Computed values

Crystal; System; Functional; Remark; Reaction energy per H₂O taken up by the bare film (negative if exothermic) [eV]
free-standing HfO₂ slab (parent phase: tetragonal P42/nmc, orientation: (112), cation layers: 8); top and bottom surfaces each with 4 H₂O added per 36 Å², Miller indices of the 3.6 × 3.6 × 5.2 Å cell; r2SCAN on r2SCAN+rVV10 geometries; "the same calculation in r2SCAN+rVV10 missed its lab check; the bare film is only metastable; it may have no barrier to the lower form; only metastable"; -1.396
freestanding ZrO₂ membrane with (001) faces and 6 cation layers, derived from the antipolar orthorhombic Pbca polymorph; top and bottom surfaces each with 2 H₂O added per 53 Å², Miller indices of the 10.1 × 5.3 × 5.1 Å cell; LDA on r2SCAN+rVV10 geometries; "the same calculation in r2SCAN+rVV10 missed its lab check; the bare film is only metastable"; -2.416
free-standing Hf₀.₅Zr₀.₅O₂ slab (parent phase: tetragonal P42/nmc, orientation: (101), cation layers: 5); Miller indices referred to a 3.6 × 3.6 × 5.2 Å cell, alternating Hf and Zr planes, 5 H₂O adsorbed per 45 Å² cell on each surface; PBEsol on r2SCAN+rVV10 geometries; "the same calculation in r2SCAN+rVV10 missed its lab check; the bare film is only metastable; it may have no barrier to the lower form; only metastable"; -1.030